| crystal | space group | system | method | remark | compression modulus [GPa] |
|---|---|---|---|---|---|
| monoclinic Al4GaInN4P2 | Cm, no. 8 | - | DFT-HSE06 | - | 137 |
| KNaCa2F2Br4 | Amm2 | - | DFT-PBEsol | - | 25 |
| orthorhombic intermetallic LaTiNi2 | Amm2, no. 38 | - | MACE-MPA-0 (machine-learned potential) | doubtful: it relaxed to a cell whose proportions differ from the given one's by over 8% | 66 |
| orthorhombic RbNbS3 (rubidium niobium sulfide) | Amm2, no. 38 | - | DFT-PBEsol | - | 42 |
| monoclinic LaBa2SbO6 | C2/m, no. 12 | - | DFT-PBEsol | - | 126 |
| Cs2CaCl2I2 | I4/mmm | - | DFT-PBEsol | - | 16 |
| Li5Pt | P-62m | - | DFT-HSE06 | - | 32 |
| trigonal ZrGe2O6 | P-31m, no. 162 | - | DFT (LDA) | - | 245 |
| orthorhombic Ga5P2Sb3 | Imm2, no. 44 | - | PET-MAD-S 1.6 (machine-learned potential) | - | 58 |
| tetragonal Mg5Se2Te3 | I-4m2, no. 119 | - | MACE-MPA-0 (machine-learned potential) | - | 41 |
| trigonal SnHfS2Te2 | P3m1, no. 156 | - | HSE06+D3(BJ) | - | 38 |
| hexagonal Na2SeS | P63mc, no. 186 | - | DFT (LDA) | - | 31 |
| tetragonal intermetallic ScZrBi | I4/mmm, no. 139 | - | DFT-HSE06 | - | 82 |
| hexagonal MgMoN2 (magnesium molybdenum nitride) | P63/mmc, no. 194 | at 3 GPa | PET-OMAD-S (machine-learned potential) | - | 266 |
| monoclinic ScNbS4 (scandium niobium sulfide) | P2/c, no. 13 | - | PET-MAD-S 1.6 (machine-learned potential) | - | 81 |
| trigonal intermetallic BaSr7Au4 | P3m1, no. 156 | - | SevenNet-l3i5 (machine-learned potential) | - | 22 |